DFT results

[LDA+U] NiK2O2 (space group I4/mmm, no. 139): net magnetic moment = 0.40 μB per atom